Calculated properties

H abstraction from adsorbed SiHOC(CF3)(CHC(CF3)(O)), giving SiOC(CF3)(CHC(CF3)(O))* + H*, on Rh(100) / harmonic transition-state theory on RPBE//rev-vdW-DF2 (remark: further bonds break past the saddle) / log10 of the forward rate coefficient in s⁻¹ at 200 °C 8.9 / log10 of the forward rate coefficient in s⁻¹ at 300 °C 9.7 / log10 of the forward rate coefficient in s⁻¹ at 400 °C 10.2 / log10(k_rev/s⁻¹) at 300 °C, per site at unit coverages 4.4
amorphous In-Zn oxide (In:Zn = 2:1), O atom (bonded to 3 In; 3.04 Å from the defect) at an O vacancy (charge +2; the missing O was bonded to 3 In and 1 Zn; nearest metals In at 2.3 Å, Zn at 2.4 Å, In at 2.7 Å, In at 2.8 Å and In at 3.0 Å) / DFT-r2SCAN (remark: not checked against measurements; a learned potential made the glass; includes a lasting rearrangement of the glass; without the cell's charged background, about 0.2 eV higher per unit of positive charge; with the core hole its sign may differ) / initial-state O 1s core-level shift (CLS) from the mean O binding energy in the defect-free film 0.05 eV / defect-induced initial-state shift in the O 1s binding energy of the same atom 0.78 eV
zinc-blende InP in F-43m, Ga on P's site, charge 0, spin 1, about C3v symmetry, nucleus: In with 1 Ga at 2.54 Å and 3 P at 2.57 Å, 2.54 Å from the atom with the most spin / r2SCAN on HSE06 geometries (remark: the ground state is unsure; the isotropic part lacks core polarization; in a test radical the isotropic part was over 25% off the all-electron value) / A_iso(¹¹⁵In) -90.4 MHz / axial hyperfine parameter b for indium-115 (with A∥ = a + 2b) -2.03 MHz
sublimation 1/2 Ag2(C10H19N2)2(s) → AgC10H19N2(g) (C10H19N2 has SMILES CC(C)(C)N=C1CCC(C)(C)[N-]1), molecular crystal in the P21/c structure, primitive cell of 2 formula units / r2SCAN-D4//rev-vdW-DF2 (remark: the same calculation in rev-vdW-DF2 missed its lab check on differences between like compounds) / ΔH_sub(298 K) 257.2 kJ/mol
gaseous Cr(CO)4(NH3), name: amminetetracarbonylchromium / PBE0-D3(BJ)//ωB97X-D3(BJ) (remark: not checked against measurements; the double hybrid and the other functionals disagree; a ground state's spin is unsure) / IP_ad 6.83 eV
oxygen-vacancy–nitrogen complex near the interface of an amorphous HfO2 film on amorphous InGa3Zn2O8, 1.4 Å deep in a-InGa3Zn2O8, measured from interface 1 / DFT-HSE06 (remark: one site in one model; includes a wider rearrangement of the stack; a lower state of another sort isn't counted; a lower structure may be missing; the passivant doesn't stay bonded at the defect; its depth differs with its charge; not checked against measurements) / passivation reaction energy at the midgap Fermi level of amorphous InGa3Zn2O8, chemical potential set by N2 molecules (negative if exothermic) -0.79 eV / reaction energy of passivation by NH3 with release of 3/2 H2, Fermi level at midgap of amorphous InGa3Zn2O8 (negative = exothermic) 0.32 eV
hydroxylated monoclinic HfO2(-111) surface (2.3 terminal OH/nm², 2.3 bridging OH/nm²), C atom (in C6H17HfN3; bonded to 3 H and N; one of 5 alike) of the adsorbed product of the step O-Hf(NMe2)3* + O → O-Hf(NMe2)2(NMeCH2)* + OH (earlier: Hf(NMe2)4 binds at O-H and loses NMe2 as HNMe2), adsorbed at a surface density of 0.76 × 10¹⁴ per cm² / HSE06 ΔSCF on r2SCAN+rVV10 geometries (remark: its lab check passed, but had no case like this; the product may have lower forms) / C 1s core ionization energy (relative to the vacuum level of the surface with no adsorbate, calibrated using one experimental peak) 290.69 eV
Pt2Si in I4/mmm, free-standing 1.65 nm thick (101) film, 15 atomic layers, both faces Pt-terminated and cut 0.82 Å above the next Si layer, 300 K, current along [010], by projection on atomic spheres / DFT-r2SCAN / layer-resolved ballistic conductance fraction (layer 7 from the top, Pt plane) 9.2 % / layer-resolved ballistic conductance fraction (layer 8 from the top, Si plane) 1.8 %